Calculated properties

Cl on O's site in amorphous In-Ga-Zn oxide (In:Ga:Zn = 5:1:3), at an O site originally bonded to Zn at 2.10 Å, In at 2.10 Å, In at 2.12 Å, In at 2.33 Å | HSE06 (relaxed in HSE06) (remark: a learned potential made the glass; not checked against measurements; one site in one model) | ΔE for filling V_O with ½Cl2 (q = 0 → +1, EF = E_CBM, negative if favorable): -1.83 eV | ΔE for filling V_O with ½Cl2 (q = +2 → +1, EF = E_CBM, negative if favorable): -1.42 eV
F_O defect in amorphous Ga2O3, Ga–O bond distances of 1.85, 1.85 and 1.96 Å at this oxygen site before the defect is introduced | DD-PBE0 (remark: a learned potential made the glass; not checked against measurements; one site in one model) | ΔE for filling V_O with ½F2 (q = 0 → +1, EF = E_CBM, negative if favorable): -3.55 eV | ΔE for filling V_O with ½F2 (q = +2 → +1, EF = E_CBM, negative if favorable): -5.95 eV
N_O in amorphous In-Ga-Zn-O (In:Ga:Zn = 5:1:6), on a fourfold-coordinated O site with Zn (2.02, 2.03 Å) and In (2.17, 2.19 Å) neighbors in the defect-free host | DD-PBE0 (remark: a learned potential made the glass; not checked against measurements, and a related check on crystals missed; one site in one model) | ΔE for filling V_O with ½N2 (q = 0 → -1, EF = E_CBM, negative if favorable): 0.67 eV | ΔE for filling V_O with ½N2 (q = +2 → -1, EF = E_CBM, negative if favorable): 0.63 eV
N on O's site in amorphous In-Ga-Zn oxide (In:Ga:Zn = 10:1:1), at an O site originally bonded to Ga at 1.87 Å, In at 2.19 Å, In at 2.31 Å | r²SCAN (remark: a learned potential made the glass; not checked against measurements, and a related check on crystals missed; one site in one model; in a larger cell the conduction band may take its electrons) | ΔE for filling V_O with ½N2 (q = 0 → -1, EF = E_CBM, negative if favorable): 0.46 eV | ΔE for filling V_O with ½N2 (q = +2 → -1, EF = E_CBM, negative if favorable): 1.51 eV
F on O's site in amorphous In-Zn oxide (In:Zn = 1:3), at an O site originally bonded to Zn at 1.97 Å, Zn at 1.99 Å, Zn at 2.06 Å, In at 2.22 Å | HSE06 (remark: a learned potential made the glass; not checked against measurements; one site in one model) | ΔE for filling V_O with ½F2 (q = 0 → +1, EF = E_CBM, negative if favorable): -4.87 eV | ΔE for filling V_O with ½F2 (q = +2 → +1, EF = E_CBM, negative if favorable): -4.39 eV
O-site N in amorphous Ga-Zn mixed oxide ([Ga]:[Zn] = 1:1), original O-site coordination: 1 Ga + 2 Zn at 1.80, 1.85 and 1.96 Å, respectively | r²SCAN (remark: a learned potential made the glass; not checked against measurements, and a related check on crystals missed; one site in one model) | ΔE for filling V_O with ½N2 (q = 0 → -1, EF = E_CBM, negative if favorable): 0.53 eV | ΔE for filling V_O with ½N2 (q = +2 → -1, EF = E_CBM, negative if favorable): -0.55 eV
Cl_O in low-density a-InGaZnO4 (4.75 g/cm³), O site originally coordinated by three Zn at 1.95, 2.00 and 2.05 Å and one In at 2.06 Å | r²SCAN (remark: a learned potential made the glass; not checked against measurements; one site in one model; includes a lasting rearrangement of the glass) | ΔE for filling V_O with ½Cl2 (q = 0 → +1, EF = E_CBM, negative if favorable): -2.22 eV | ΔE for filling V_O with ½Cl2 (q = +2 → +1, EF = E_CBM, negative if favorable): -2.19 eV
Cl_O in amorphous In-Ga-Zn-O (In:Ga:Zn = 1:3:2), O site originally coordinated by Ga (1.82 Å) and three Zn (1.99, 2.00 and 2.02 Å) | DD-PBE0 (remark: a learned potential made the glass; not checked against measurements; one site in one model) | ΔE for filling V_O with ½Cl2 (q = 0 → +1, EF = E_CBM, negative if favorable): -0.69 eV | ΔE for filling V_O with ½Cl2 (q = +2 → +1, EF = E_CBM, negative if favorable): -2.03 eV
F on O's site in amorphous In-Ga oxide (In:Ga = 1:5), at an O site originally bonded to Ga at 1.87 Å, Ga at 1.91 Å, Ga at 1.92 Å | r²SCAN (remark: a learned potential made the glass; not checked against measurements; one site in one model; includes a lasting rearrangement of the glass) | ΔE for filling V_O with ½F2 (q = 0 → +1, EF = E_CBM, negative if favorable): -4.67 eV | ΔE for filling V_O with ½F2 (q = +2 → +1, EF = E_CBM, negative if favorable): -3.99 eV
N_O in amorphous In-Ga-Zn-O (In:Ga:Zn = 1:2:1), Ga–O bond distances of 1.82, 1.85 and 2.09 Å at this oxygen site before the defect is introduced | HSE06 (relaxed in HSE06) (remark: a learned potential made the glass; not checked against measurements, and a related check on crystals missed; one site in one model) | ΔE for filling V_O with ½N2 (q = 0 → -1, EF = E_CBM, negative if favorable): 0.14 eV | ΔE for filling V_O with ½N2 (q = +2 → -1, EF = E_CBM, negative if favorable): -1.08 eV
F_O in amorphous In-Ga-Zn-O (In:Ga:Zn = 2:1:3), fourfold-coordinated O site, originally 1.86 Å from Ga, 1.99 and 2.07 Å from two Zn, 2.24 Å from In | HSE06 (remark: a learned potential made the glass; not checked against measurements; one site in one model) | ΔE for filling V_O with ½F2 (q = 0 → +1, EF = E_CBM, negative if favorable): -3.42 eV
O-site N in amorphous In-Zn mixed oxide ([In]:[Zn] = 1:5), site: O, original coordination: 4 Zn (1.95, 1.96, 1.96, 2.01 Å) | HSE06 (remark: a learned potential made the glass; not checked against measurements, and a related check on crystals missed; one site in one model) | ΔE for filling V_O with ½N2 (q = 0 → -1, EF = E_CBM, negative if favorable): 0.39 eV | ΔE for filling V_O with ½N2 (q = +2 → -1, EF = E_CBM, negative if favorable): 1.08 eV
N on O's site in amorphous Ga-Zn oxide (Ga:Zn = 2:1), at an O site originally bonded to Ga at 1.85 Å, Ga at 2.03 Å, Zn at 2.12 Å, Zn at 2.15 Å | r²SCAN (remark: a learned potential made the glass; not checked against measurements, and a related check on crystals missed; one site in one model) | ΔE for filling V_O with ½N2 (q = 0 → -1, EF = E_CBM, negative if favorable): -0.38 eV | ΔE for filling V_O with ½N2 (q = +2 → -1, EF = E_CBM, negative if favorable): -0.59 eV
O-site N in amorphous In-Zn mixed oxide ([In]:[Zn] = 1:1), O site originally coordinated by three Zn at 1.97, 1.98 and 2.02 Å and one In at 2.21 Å | HSE06 (relaxed in HSE06) (remark: a learned potential made the glass; not checked against measurements, and a related check on crystals missed; one site in one model) | ΔE for filling V_O with ½N2 (q = 0 → -1, EF = E_CBM, negative if favorable): 0.37 eV | ΔE for filling V_O with ½N2 (q = +2 → -1, EF = E_CBM, negative if favorable): 1.25 eV
O-site N in amorphous In-Zn mixed oxide ([In]:[Zn] = 2:1), In–O bond distances of 2.04, 2.05 and 2.11 Å at this oxygen site before the defect is introduced | HISS (remark: a learned potential made the glass; not checked against measurements, and a related check on crystals missed; one site in one model) | ΔE for filling V_O with ½N2 (q = 0 → -1, EF = E_CBM, negative if favorable): 0.67 eV | ΔE for filling V_O with ½N2 (q = +2 → -1, EF = E_CBM, negative if favorable): 0.30 eV
F_O in amorphous In-Ga-Zn-O (In:Ga:Zn = 2:3:1), on a host O site, original nearest neighbours Ga (1.84 Å), Ga (1.87 Å) and In (2.07 Å) | HSE06 (relaxed in HSE06) (remark: a learned potential made the glass; not checked against measurements; one site in one model; the glass itself moved as HSE06 relaxed it) | ΔE for filling V_O with ½F2 (q = 0 → +1, EF = E_CBM, negative if favorable): -3.51 eV | ΔE for filling V_O with ½F2 (q = +2 → +1, EF = E_CBM, negative if favorable): -5.21 eV